DFT results

Q: What does PET-OMat-S (machine-learned potential) give for trigonal Ga<sub>2</sub>PAs (space group P3m1) (remark: without LO-TO splitting)?
A: The highest zone-center phonon is 355 cm-1.

Task: estimate the PBEsol result for rhombohedral Be<sub>2</sub>Zn<sub>3</sub>Se<sub>4</sub>Te (space group R3m) (-3% isotropic strain within the (11-20) plane) (remark: without LO-TO splitting).
Answer: highest zone-center phonon 570 cm-1

Q: What does r²SCAN give for cubic KSrRhH<sub>6</sub> (space group F-43m) (+2% isotropic strain within the (110) plane) (remark: without LO-TO splitting)?
A: The highest zone-center phonon is 1894 cm-1.

Q: What does HSE06 give for rutile SnO<sub>2</sub> (+1% isotropic strain within the (100) plane) (remark: without LO-TO splitting)?
A: The highest zone-center phonon is 768 cm-1.
As measured, unstrained SnO2 (rutile, P42/mnm) has a highest zone-centre phonon of 776 cm⁻¹ (single crystal, B2g, Raman).

Task: estimate the EAM (force field) result for tetragonal Zr<sub>4</sub>AgCu (space group P4/mmm) (remark: doubtful: it relaxed to a cell whose proportions differ from the given one's by over 8%; without LO-TO splitting).
Answer: highest zone-center phonon 205 cm-1

Task: estimate the r²SCAN result for PtZnAgSb (space group F-43m) (remark: without LO-TO splitting).
Answer: highest zone-center phonon 111 cm-1

Q: What does HSE06 give for SnGeO4 (space group Pmmm) (remark: without LO-TO splitting)?
A: The highest zone-center phonon is 874 cm-1.

Task: estimate the PET-MAD-S 1.6 (machine-learned potential) result for hexagonal CuSnBi (space group P6<sub>3</sub>mc) (at 1 GPa) (remark: without LO-TO splitting).
Answer: highest zone-center phonon 173 cm-1

Q: What does PBEsol give for hexagonal Na<sub>2</sub>LiP (space group P6<sub>3</sub>/mmc) (remark: without LO-TO splitting)?
A: The highest zone-center phonon is 351 cm-1.

Q: What does PBEsol give for hexagonal LaRhAs (space group P6<sub>3</sub>/mmc) (remark: without LO-TO splitting)?
A: The highest zone-center phonon is 236 cm-1.

Task: estimate the r2SCAN+D3(BJ) result for Sr2CuZn (space group R3m) (on the lattice of Ba2CuZn) (remark: without LO-TO splitting).
Answer: highest zone-center phonon 141 cm-1

Q: What does LDA give for trigonal BaSbAsO<sub>6</sub> (space group P312) (at 8 GPa) (remark: without LO-TO splitting)?
A: The highest zone-center phonon is 727 cm-1.